chalcopyrite CuBS2 / r2SCAN+rVV10, averaged at 300 K / average hole effective mass: 0.94 m₀
Ca2AsI [R-3m] / r2SCAN, averaged at 300 K / average hole effective mass: 1.69 m₀
AgIn2SbBr6 [Fm-3m] / r2SCAN+rVV10, averaged at 300 K / average hole effective mass: 0.38 m₀
ordered In0.5Ga0.5Br [Pmma] / r2SCAN, averaged at 300 K / average hole effective mass: 0.37 m₀